{"compound": "a-SiO2 with 4.1 surface OH sites per nm²", "system": "band of the O-H stretch of OH bonded to Si (2 modes per cell) at the reacting site after the step O-H* + O-HfBr3* → (O)2HfBr2* + HBr (earlier: HfBr4 binds at O-H and loses Br as HBr), 1.5 nm² cell", "method": "DFT-PBEsol", "remark": "such values missed their lab check in r2SCAN+rVV10; one small patch, and a learned potential made the glass; the product may have lower forms", "harmonic band position averaged over modes with intensities as weights [cm⁻¹]": 3722}
{"compound": "bare Mo(110)", "system": "gain peak (mostly the symmetric stretch of H bonded to Mo and Si) in the infrared difference spectrum (after less before, reacting groups only, field normal to the surface, 20 cm-1 line width) of the step SiH3* → SiH2* + H* (earlier: SiH4 dissociates at its bond to H), 1.1 nm² cell", "method": "r²SCAN+rVV10", "remark": "such values missed their lab check in r2SCAN+rVV10; the product may have lower forms", "harmonic frequency ω [cm⁻¹]": 1568}
{"compound": "hydroxylated monoclinic HfO2(-111) slab carrying 2.3 bridging and 2.3 terminal OH groups per square nanometer", "system": "band of the Hf-O stretch of O bonded to two Hf (one mode per cell) at the reacting site after the step O-H* + O-HfCl3* → (O)2HfCl2* + HCl (earlier: HfCl4 binds at O-H and loses Cl as HCl), 1.3 nm² cell", "method": "rev-vdW-DF2", "remark": "such values missed their lab check in r2SCAN+rVV10; the product may have lower forms; less sure, as it couples to atoms that were held", "harmonic frequency ω [cm⁻¹]": 427}
{"compound": "otherwise pristine 2×1-reconstructed silicon (001) surface", "system": "band of the rock of SiH2 bonded to two Ge (one mode per cell) at the reacting site before the step SiH2* → SiH* + H* (bridging neighbouring atoms of two dimers in one row (Ge and Ge)), 2.4 nm² cell", "method": "r²SCAN+rVV10", "harmonic frequency ω [cm⁻¹]": 407, "vibrational wavenumber in the harmonic approximation with hydrogen exchanged for deuterium [cm⁻¹]": 319}
{"compound": "clean Ge(001)-(2×1) surface", "system": "band of the antisymmetric C-H stretch of CH3 bonded to Si (2 modes per cell) at the reacting site after the step SiH3CH3(g) → SiH2CH3* + H* (at the two atoms of one dimer (bare Ge and bare Ge)), 2.6 nm² cell", "method": "r²SCAN+rVV10", "remark": "the product may have lower forms", "harmonic band position averaged over modes with intensities as weights [cm⁻¹]": 3095, "Morse-estimated fundamental ν01 [cm⁻¹]": 2967, "vibrational wavenumber in the harmonic approximation with hydrogen exchanged for deuterium [cm⁻¹]": 2290}
{"compound": "bare amorphous InGaZnO4", "system": "band of the rock of CH3 bonded to Al (mixed with the Zn-O stretch of O bonded to Al and three Zn; Al-C stretch of CH3 bonded to Al; the 4th highest in wavenumber of 4 such; one mode per cell) at the reacting site before the step AlMe2* → AlMe* + Me* (earlier: AlMe3 monomer dissociates at its bond to Me), 1.2 nm² cell", "method": "DFT-PBEsol", "remark": "such values missed their lab check in r2SCAN+rVV10; one small patch, and a learned potential made the glass", "harmonic frequency ω [cm⁻¹]": 560}
{"compound": "(10-10) face of beta-Si3N4 carrying 4.5 NH2 sites and 4.5 NH sites per nm²", "system": "band of the symmetric C-H stretch of CH3 bonded to N (the lower in wavenumber of 2 such; one mode per cell) at the reacting site after the step N-H* + Hf(NMe2)4 → N-Hf(NMe2)3* + HNMe2, 1.3 nm² cell", "method": "DFT-PBEsol", "remark": "such values missed their lab check in r2SCAN+rVV10; the product may have lower forms", "harmonic frequency ω [cm⁻¹]": 2794}
{"compound": "clean Ir(111) surface", "system": "band of the symmetric C-H stretch of CH3 bonded to Ir (one mode per cell) at the reacting site before the step Me* → CH2* + H* (earlier: Me is adsorbed alone), 1.0 nm² cell", "method": "rev-vdW-DF2", "remark": "such values missed their lab check in r2SCAN+rVV10", "harmonic frequency ω [cm⁻¹]": 2929}
{"compound": "cubic Y2O3", "space_group": "Ia-3", "system": "Al on Y's site next to a vacancy of O, charge 0, C1 symmetry, local vibrational mode: the only one found about its light atoms, mostly of atoms other than the defect's Al", "method": "DFT (r2SCAN)", "remark": "its lab check passed, but had no case like this; may lie within the host's longitudinal optical band", "harmonic frequency ω [cm⁻¹]": 626}
{"compound": "wurtzite gallium mononitride", "system": "Li–Sn defect pair (Li_Ga–Sn_Ga), charge -1, Cs symmetry, local vibrational mode: the highest of 9, mostly of atoms other than the defect's Li", "method": "RPBE at r²SCAN's lattice", "remark": "may lie within the host's longitudinal optical band", "harmonic frequency ω [cm⁻¹]": 743}
{"compound": "corundum (aluminum(III) oxide)", "system": "Hf–O defect pair (Hf_Al–O_i), charge +2, C1 symmetry, local vibrational mode: the only one, mainly a stretch of O-O", "method": "DFT (r2SCAN)", "remark": "its lab check passed, but had no case like this", "harmonic frequency ω [cm⁻¹]": 1041, "harmonic vibrational frequency with ¹⁸O substituted for ¹⁶O at the defect O atom [cm⁻¹]": 1013, "harmonic wavenumber ν̃ with oxygen-18 substituted for one oxygen-16 atom at a distance of 1.38 Å from the defect's oxygen [cm⁻¹]": 1014}
{"compound": "4H-SiC(0001), with one OH on each top Si atom", "system": "band of the antisymmetric Mo-O stretch of O bonded to Mo (mixed with the Si-O stretch of O bonded to Mo and Si; one mode per cell) at the reacting site after the step O-H* + MoO2Cl2 → O-MoO2Cl* + HCl, 1.0 nm² cell", "method": "r²SCAN+rVV10", "remark": "an idealized termination; the product may have lower forms", "harmonic frequency ω [cm⁻¹]": 986, "vibrational wavenumber in the harmonic approximation with hydrogen exchanged for deuterium [cm⁻¹]": 988}